ZnCr2O7 (space group P21)
functional: r2SCAN
powder SHG coefficient: 1.41 pm/V
largest second-harmonic generation d coefficient for all-parallel polarisations: 3.08 pm/V
Miller δ: 0.112 pm/V

Rb2CrO4 (space group Pnma), electrons
functional: HSE06 + SOC
remark: The electrons are so heavy that they may hop rather than move in bands, which the calculation assumes
S at carrier concentration 1e+18 cm⁻³ and T = 900 K: -831 μV/K
S at carrier concentration 1e+19 cm⁻³ and T = 900 K: -633 μV/K
S at carrier concentration 1e+20 cm⁻³ and T = 900 K: -434 μV/K
S at carrier concentration 1e+21 cm⁻³ and T = 900 K: -235 μV/K

Cu2ZrTeSeS (space group C2/m)
functional: HSE06 + SOC
intrinsic conductivity per unit relaxation time (σ/τ) at T = 600 K: 0.0069 ×10¹⁸ per Ω m s
intrinsic conductivity per unit relaxation time (σ/τ) at T = 900 K: 0.11 ×10¹⁸ per Ω m s

PbFCl-type SrClF, mobile electrons
functional: r2SCAN + SOC
maximum S²σ/τ at 900 K for abs(S) ≥ 100 μV/K: 17 ×10¹⁰ W/(m K² s)

Fe2(SeO4)3 (space group R-3), at 300 K
functional: r2SCAN+U
median mean free path of heat carriers: 5.6 nm
median speed of heat-carrying phonons: 2.1 km s⁻¹
median relaxation time of heat-carrying phonons: 2.7 ps

dmitryivanovite (CaAl2O4)
functional: r2SCAN
rms displacement of O along the a axis at 298 K: 0.097 Å
u_rms(O) along b at 298 K: 0.090 Å
rms displacement of O along c at 298 K: 0.090 Å

Mg8ZnN6 (space group P63/mcm)
functional: r2SCAN
strongest IR peak position: 406 1/cm
IIR of the strongest band: 4130 km/mol
total integrated IR intensity: 11874 km/mol
max. polar LO freq.: 718 1/cm

Ti5Al2C3 (space group R-3m)
functional: r2SCAN
rms vibrational amplitude of titanium along a single axis at T = 0 K: 0.037 Å
rms vibrational amplitude of aluminum along a single axis at T = 0 K: 0.055 Å
rms vibrational amplitude of carbon along a single axis at T = 0 K: 0.050 Å

La3BiO4Se3 (space group Amm2), p-type transport
functional: r2SCAN + SOC
S at carrier concentration 1e+18 cm⁻³ and T = 300 K: 562 μV/K
S at carrier concentration 1e+19 cm⁻³ and T = 300 K: 366 μV/K
S at carrier concentration 1e+20 cm⁻³ and T = 300 K: 184 μV/K
S at carrier concentration 1e+21 cm⁻³ and T = 300 K: 98 μV/K

Y3In3TiS8 (space group R-3m)
functional: r2SCAN + SOC
remark: The undoped crystal's own electrons and holes change the coefficient by 10 μV/K or more up to 10¹⁹ per cm³ at 300 K, up to 10¹⁹ at 600 K and up to 10²⁰ at 900 K, and the second set's often at heavier doping and lower temperature too. Those values hang on the gap, and on giving electrons and holes the same relaxation time. r2SCAN usually makes a gap too narrow. HSE06 gives these bands a gap of 0.30 eV
thermoelectric power of the undoped crystal at 300 K: 63 μV/K
thermoelectric power of the undoped crystal at 600 K: 65 μV/K
thermoelectric power of the undoped crystal at 900 K: 71 μV/K

Ti3O3N2 (space group Cm), p-type transport
functional: r2SCAN + SOC
S at carrier concentration 1e+18 cm⁻³ and T = 300 K: 653 μV/K
S at carrier concentration 1e+19 cm⁻³ and T = 300 K: 455 μV/K
S at carrier concentration 1e+20 cm⁻³ and T = 300 K: 266 μV/K
S at carrier concentration 1e+21 cm⁻³ and T = 300 K: 111 μV/K

Ca2NbO3N (space group Cmc21), at 600 K
functional: r2SCAN
50% quantile of the κL-weighted phonon frequency distribution for a 100 nm grain size: 88 1/cm
90% quantile of the κL-weighted phonon frequency distribution for a 100 nm grain size: 449 1/cm